Simulation summary

formula & symmetry & system & method & remark & result \\
\hline
IrRh₂Pt & P4/mmm & (110) surface, slab thickness = 7.6 Å & hybrid DFT (HSE06) & - & vacuum work function 5.5 eV \\
LaZnC & C2/m & Ga substituting for Zn, 1 in 8 & DFT (PBEsol) & - & energy of substitution -0.7 eV \\
CsYCdBr₆ & P312 & neutral point defect Brᵢ, supercell of 27 atoms & DFT (PBEsol) & - & total spin moment per cell 1 μ_B; largest local magnetic moment (spin contribution) 0.396 μ_B \\
ScTi₂Sb & Cmcm & (001) surface, slab thickness = 8.0 Å & DFT (r2SCAN) & - & surface formation energy 1.7 J/m² \\
NbVMo₂B₄ & Amm2 & (010) surface, slab thickness = 6.3 Å & DFT (PBEsol) & - & surface formation energy 4.2 J/m² \\
V₃Ga₂N & P4₁32 & point defect F_N, site fraction 1/4 & hybrid DFT (HSE06) & - & energy of substitution 1.0 eV \\
Co₂Pd₃Ni₄ & C2/m & - & hybrid DFT (HSE06) & doubtful: it includes the strain energy of another functional's geometry & enthalpy of formation -0.2 eV atom⁻¹ \\
HgRhF6 & R-3 & neutral Rh interstitial, 32-atom cell & DFT (PBEsol) & - & DOS within ~0.4 eV of E_F 0.423 states/eV per atom; spin polarization near the Fermi level -22.36 %; total spin moment per cell 0.998 μ_B; largest local magnetic moment (spin contribution) 0.205 μ_B \\
TiP₂S₆ & R3 & two-dimensional crystal, thickness of 2 layers & r2SCAN+D3(BJ) & - & calculated E_g^dir 1.575 eV \\
UCaO₄ & R3̄m & neutral point defect v_U, supercell of 24 atoms & TASK & - & total spin moment per cell 6 μ_B; largest local magnetic moment (spin contribution) 0.974 μ_B \\
LaCrP2O8 & P-3 & neutral H interstitial, 36-atom cell, from the pure elements & DFT (r2SCAN) & - & defect formation energy 2.0 eV \\
CdHg₃S₂Te₂ & Amm2 & - & TM & - & enthalpy of formation -0.2 eV atom⁻¹ \\
Zr₃Pd₄ & R3̄ & point defect Ni_Pd (site 2 of 3), site fraction 1/16 & r2SCAN+rVV10 & - & DOS within ~0.4 eV of E_F 0.713 states/eV per atom \\
MoRuAl4 & Cmmm & - & DFT (r2SCAN) & doubtful: it includes the strain energy of another functional's geometry & enthalpy of formation -0.4 eV atom⁻¹ \\
CoPSe (cobalt phosphoselenide) & Pca2₁ & point defect As_P, site fraction 1/8 & hybrid DFT (HSE06) & doubtful: it includes the strain energy of another functional's geometry & energy of substitution 0.3 eV \\
Al₄Zr₂C₅ & C2/m & point defect Pb_Al (site 1 of 2), site fraction 1/12 & DFT (r2SCAN) & doubtful: two programs disagree under PBEsol & energy of substitution 4.0 eV \\
ZrNbGa & P4/nmm & neutral point defect Ga_Zr, supercell of 24 atoms & DFT (PBEsol) & - & DOS within ~0.4 eV of E_F 0.735 states/eV per atom \\
NiAuSn₂ & Pmmn & (100) surface, slab thickness = 3.8 Å & DFT-LDA & - & DOS within ~0.2 eV of E_F 0.669 states/eV per atom \\
cubic Hf3N4 & I-43d & Mn substituting for Hf, 8.33% Mn & DFT (r2SCAN) & doubtful: the moment doesn't fit the electron count, so bands are partly filled on this k-mesh & total spin moment per cell 3.931 μ_B; largest local magnetic moment (spin contribution) 3.650 μ_B \\
Sc2Rh4ZnGe & C2/m & - & DFT (PBEsol) & - & atomic volume 14 A^3/atom \\
HfZr₄N₅ & I4/mmm & point defect Nb_Zr (site 2 of 2), 12.5% Nb-doped & DFT (PBEsol) & - & DOS within ~0.4 eV of E_F 0.340 states/eV per atom \\
M-type gadolinium tantalate & C2/c & - & HSE12 & doubtful: the k-points may have missed a band edge, or a crossing of bands & calculated band gap 6.2 eV \\
RbKSe₅ & Cm & - & hybrid DFT (HSE06) & - & calculated band gap 1.7 eV \\
Ca₂HfO₄ & Pbam & (100) surface, slab thickness = 11.4 Å & HISS & - & electron affinity χ 2.9 eV \\
Mg₃RuZn₈ & P3m1 & neutral point defect v_Zn (site 1 of 4), supercell of 36 atoms & DFT (r2SCAN) & - & maximum host-atom displacement Δr_max 0.092 angstrom \\
Ir7Ga & Fm-3m & neutral Ir-on-Ga antisite, 32-atom cell & DFT (PBEsol) & - & DOS within ~0.4 eV of E_F 0.823 states/eV per atom \\
Bi₅Se₈ & F4̄3m & (001) surface, slab thickness = 6.0 Å & HISS & - & DOS within ~0.2 eV of E_F 0.354 states/eV per atom \\
VNb₂TaO₈ & Imm2 & (010) surface, slab thickness = 6.8 Å & MACE-MPA-0 (machine-learned potential) & not the ground state & surface formation energy 0.5 J/m² \\
PbSnTe2 & R-3m & (11-20) surface, 4.5 Å film & SCAN & - & IP 4.8 eV \\
RbScS₂ & R3̄m & (112̄0) surface, slab thickness = 7.6 Å & DFT-LDA & - & electron affinity χ 2.8 eV \\
V₄Pt & R3̄m & - & PET-MAD-S 1.6 (machine-learned potential) & - & enthalpy of formation -0.3 eV atom⁻¹ \\
Mg₄IrPtSi₂ & P6̄m2 & neutral point defect v_Si (next to 3 Pt), 32-atom cell, μ_i = μ_i(pure element) & rSCAN & doubtful: it includes the strain energy of another functional's geometry & defect formation energy 1.7 eV \\